DFT results

compound  space group  case  method  remark  result  experimental value
Sn2CGe  P-4m2  -  PBE+D3  -  DOS within ~0.2 eV of E_F 0.186 states/eV per atom; average Fermi velocity 3.724 10⁵ m/s  -
FeNi  #221  -  PBE  -  DOS within ~0.2 eV of E_F 1.591 states/eV per atom; average Fermi velocity 2.701 10⁵ m/s; spin polarisation in the vicinity of the Fermi level -78.60 %; largest local spin magnetic moment μ_spin 2.797 Bohr magnetons  Fe0.5Ni0.5 (alloy, Fm-3m): ordered moment = 2.54 μB (single crystal, for Fe, 300 K, disordered, neutron scattering)
face-centered cubic molybdenum  -  -  LDA  -  DOS within ~0.2 eV of E_F 1.212 states/eV per atom; average Fermi velocity 5.695 10⁵ m/s  -
silicon carbide  #187  -  revPBE  -  DOS within ~0.2 eV of E_F 0.284 states/eV per atom; average Fermi velocity 10.81 10⁵ m/s  -
Bi₂CdMg₂  #164  -  LDA  -  DOS within ~0.2 eV of E_F 0.306 states/eV per atom  -
CsCl-type LaMg  -  -1% biaxial strain parallel to (001)  PBE  -  DOS within ~0.2 eV of E_F 1.063 states/eV per atom; average Fermi velocity 3.505 10⁵ m/s; strain energy E_s 0.877 meV atom⁻¹; avg. in-plane stress (+ = tension) -0.443 GPa  -
Cu2PbSnTe5  P3m1  -  rev-vdW-DF2  -  DOS within ~0.2 eV of E_F 0.579 states/eV per atom  -
Ga₃S₄Sb  #139  -3% biaxial strain parallel to (001)  PBEsol  doubtful  DOS within ~0.2 eV of E_F 0.436 states/eV per atom  -